r2SCAN-D4//ωB97X-D3(BJ) run on gas-phase addition W((CH3)3CN)2(N(CH3)2)2 + HCl → W((CH3)3CNH)((CH3)3CN)(N(CH3)2)2Cl (remark: not checked against measurements) finished: reaction enthalpy at 298 K = -99.8 kJ/mol